Calculated properties

Formula; System; Method; Remark; s-projected atomic spin population (PAW sphere) [electrons]; p component of the local spin magnetization in the PAW sphere [electrons]
amorphous InGaZnO4 of low density (4.75 g/cm³); "O atom (neighbours Ga at 1.89 Å (which has 4 O), In at 2.10 Å (4 O), In at 2.14 Å (3 O); 2.63 Å from the defect) at an O vacancy holding one H (charge 0; as H on metal; the missing O was bonded to 2 In and 1 Ga; nearest metals Ga at 1.6 Å, In at 2.3 Å, In at 3.2 Å, Ga at 3.3 Å and In at 3.6 Å)"; r2SCAN; "a learned potential made the glass; this form is never the stable one in HSE06"; 0.012; 0.058